Calculated properties

monoclinic NbO₆SbTi (space group Cc), element: O
functional: r2SCAN, initial state alone
mean initial-state estimate of the O 1s binding energy: 527.34 eV
range of the initial-state estimates of O 1s over the sites: 0.50 eV

orthorhombic Al₂O₅Sr₂ (space group Ima2), element: O
functional: r2SCAN, initial state alone
mean initial-state estimate of the O 1s binding energy: 526.49 eV
range of the initial-state estimates of O 1s over the sites: 0.79 eV